First-principles data

With PET-OMat-S (machine-learned potential), we obtain for Ca<sub>2</sub>Ni<sub>3</sub>CuSi<sub>2</sub> (space group P3m1) an energy of formation of -0.48 eV per atom.

Calculations on Zr<sub>3</sub>Ti<sub>3</sub>CoSe<sub>2</sub> (space group P-62m) with r2SCAN+rVV10 yield an energy of formation of -0.83 eV per atom.

Calculations on CdHg<sub>2</sub>SeTe<sub>2</sub> (space group Imm2) with LDA (remark: doubtful: it includes the strain energy of another functional's geometry) yield an energy of formation of -0.23 eV per atom.

Calculations on YBO2Se (space group Cmc21) with r2SCAN yield an energy of formation of -2.74 eV per atom.

With MACE-MPA-0 (machine-learned potential), we obtain for CuZnOS (space group P3m1) an energy of formation of -0.77 eV per atom.

With MACE-MPA-0 (machine-learned potential), we obtain for Sc<sub>2</sub>S<sub>2</sub>Te (space group Immm) an energy of formation of -1.68 eV per atom.

Calculations on Pd<sub>2</sub>Au<sub>4</sub>InSn<sub>7</sub> (space group P1) with PET-OMAD-S (machine-learned potential) yield an energy of formation of -0.28 eV per atom.

Calculations on TaRh<sub>6</sub>Pt<sub>5</sub> (space group Cmmm) with HSE06 (remark: doubtful: it includes the strain energy of another functional's geometry) yield an energy of formation of -0.33 eV per atom.

With HSE06, we obtain for IrRh<sub>4</sub>Al<sub>5</sub> (space group P4/mmm) (remark: doubtful: it includes the strain energy of another functional's geometry) an energy of formation of -1.32 eV per atom.

Calculations on CaPb<sub>2</sub>Br<sub>6</sub> (space group C2/m) with HSE06 (remark: doubtful: it includes the strain energy of another functional's geometry) yield an energy of formation of -1.46 eV per atom.

Calculations on SrPdNiSb<sub>2</sub> (space group P4/nmm) with PBEsol yield an energy of formation of -0.66 eV per atom.

With HSE06, we obtain for TiRuAgAl (space group I-4m2) (remark: doubtful: it includes the strain energy of another functional's geometry) an energy of formation of -0.31 eV per atom.

With vdW-DF2, we obtain for Ta5Ga2C3 (space group R-3m) (remark: doubtful: it includes the strain energy of another functional's geometry) an energy of formation of -0.40 eV per atom.

With r2SCAN+rVV10, we obtain for a nanosheet of CoS<sub>2</sub>O<sub>6</sub>F<sub>2</sub> (cobalt(II) fluorosulfate) (space group P-3) (1 layer) an energy of formation of -1.59 eV per atom.

With r2SCAN+D3(BJ), we obtain for RhSb<sub>3</sub>Se<sub>6</sub>S<sub>2</sub> (space group C2/m) an energy of formation of -0.31 eV per atom.

With r2SCAN-L, we obtain for Ni3Sn (space group Pmmn) (remark: doubtful: it includes the strain energy of another functional's geometry) an energy of formation of -0.14 eV per atom. Measurements on Ni3Sn (LT, P63/mmc) find a formation enthalpy of -99.6 kJ/mol (298 K, nominal composition Ni0.74Sn0.26, tin solution calorimetry).

Calculations on Y<sub>3</sub>Ru<sub>2</sub>Zn (space group P4/mmm) with PBEsol yield an energy of formation of -0.32 eV per atom.

With HSE06, we obtain for Zn<sub>3</sub>Si<sub>2</sub>GeP<sub>6</sub> (space group C2) an energy of formation of -0.31 eV per atom.

Calculations on Sr<sub>5</sub>CaSn<sub>10</sub> (space group Amm2) with LDA (remark: doubtful: it includes the strain energy of another functional's geometry) yield an energy of formation of -0.63 eV per atom.

With HSE06, we obtain for VPd<sub>6</sub>CuAu (space group Cm) (remark: doubtful: it includes the strain energy of another functional's geometry) an energy of formation of -0.26 eV per atom.

Calculations on BaPbHfNbO<sub>6</sub> (space group F-43m) with MACE-MPA-0 (machine-learned potential) yield an energy of formation of -2.79 eV per atom.

Calculations on a nanosheet of W<sub>2</sub>Mo<sub>3</sub>S<sub>5</sub>Se<sub>5</sub> (space group Cm) (1 layer) with r2SCAN+D3(BJ) yield an energy of formation of -0.79 eV per atom.

Calculations on MgPdGa (space group P-62m) with r2SCAN+SOC (remark: doubtful: it includes the strain energy of another functional's geometry) yield an energy of formation of -0.57 eV per atom.

Calculations on Li<sub>2</sub>RaSiS<sub>4</sub> (space group I-42m) with N12 (remark: doubtful: it includes the strain energy of another functional's geometry) yield an energy of formation of -1.28 eV per atom.